Calculated properties

RPBE//rev-vdW-DF2 gives the H-transfer step from adsorbed AlHF2 to the Mo(110) surface, AlHF2* → AlF2* + H* a transition-state level on the energy profile, with the gas-phase reactant as zero of -1.86 eV.
RPBE//rev-vdW-DF2 gives C2H2* → 2 CH* on Si-precovered Ir(111) (16.5 Si/nm²) (cell cross-section 1.03 nm^2) (remark: the layer has a lower arrangement that the search missed; the surface itself rearranges; the layer is metastable) a transition-state level on the energy profile, with the gas-phase reactant as zero of -0.73 eV.
RPBE//rev-vdW-DF2 predicts that SiClF3* dissociation to SiClF2* + F* on Si-terminated RhSi(011), a MnP-type structure indexed with b < a < c has a transition-state level on the energy profile, with the gas-phase reactant as zero of 1.22 eV.
RPBE//rev-vdW-DF2 predicts that SiH4* → SiH3* + H* on Ru(0001) precovered with 11.8 Si/nm² (cell cross-section 1.02 nm^2) (remark: the layer has a lower arrangement that the search missed) has a transition-state level on the energy profile, with the gas-phase reactant as zero of 0.42 eV.
RPBE//rev-vdW-DF2 gives the surface dissociation step SiH3I* + * → SiH2I* + H* on Ni/Si-terminated NiSi(111) (remark: DFT didn't follow the whole path) a transition-state level on the energy profile, with the gas-phase reactant as zero of 0.44 eV.
RPBE//rev-vdW-DF2 gives the dissociation of SiH3OC(CF3)(CHC(CF3)(O))* into hfac* and SiH3* on the Cu(111) surface (hfac: hexafluoroacetylacetonate) (remark: it probably has a faster way to split; the top lies below the separated reactants or products) a transition-state level on the energy profile, with the gas-phase reactant as zero of 1.25 eV.
rev-vdW-DF2 gives the reaction Ni(CO)4* → Ni(CO)3* + CO* on Al/Ni-terminated NiAl(110) precovered with 22.4 Ni per nm² (0.94 nm² cell) (remark: this method missed its lab check on clean surfaces' barriers) a transition-state level on the energy profile, with the gas-phase reactant as zero of -2.40 eV.
optB88-vdW//rev-vdW-DF2 gives the reaction Rh(cod)(Cp)* → Rh(cyclo[CCHCHCHCH])(cod)* + H* on Rh(111) precovered with 5.1 H per nm² (1.57 nm² cell, cod: 1,5-cyclooctadiene) (remark: the same calculation in rev-vdW-DF2 missed its lab check on clean surfaces' barriers; the barrier may be too high, as the path starts above the reactants' lowest state; any barrier to entering the layer is left out) a transition-state level on the energy profile, with the gas-phase reactant as zero of -1.06 eV.
optB88-vdW//rev-vdW-DF2 gives the reaction Cu(hfac)(vtms)* → Cu(vtms)* + hfac* on Al-terminated θ-CuAl2(001) precovered with 15.9 Al per nm² (1.83 nm² cell, hfac: hexafluoroacetylacetonate, vtms: vinyltrimethylsilane, SiC5H12) (remark: the same calculation in rev-vdW-DF2 missed its lab check on clean surfaces' barriers; the saddle has no imaginary mode on a rigid slab; the surface itself rearranges) a transition-state level on the energy profile, with the gas-phase reactant as zero of -3.19 eV and a change in transition-state energy from the clean surface, with both energies relative to the gas of 0.40 eV.
rev-vdW-DF2 gives the reaction Si3H8* → SiH3SiHSiH3* + H* on Si-terminated tetragonal MoSi2(112) precovered with 12.1 O per nm² (1.24 nm² cell) (remark: this method missed its lab check on clean surfaces' barriers; the layer has a lower arrangement that the search missed; the surface itself rearranges; may include a further rebuilding of the surface) a transition-state level on the energy profile, with the gas-phase reactant as zero of 0.46 eV.
RPBE//rev-vdW-DF2 predicts that the reaction SiHCl3* → SiHCl2* + Cl* on Si-terminated Mo5Si3(110) has a transition-state level on the energy profile, with the gas-phase reactant as zero of 1.05 eV.
optB88-vdW//rev-vdW-DF2 gives the surface reaction SiH2I2* → SiH2I* + I* on the Ni-terminated δ-Ni2Si(100) surface (axes b < a < c) (remark: the same calculation in rev-vdW-DF2 missed its lab check; it probably has a faster way to split) a transition-state level on the energy profile, with the gas-phase reactant as zero of -2.25 eV.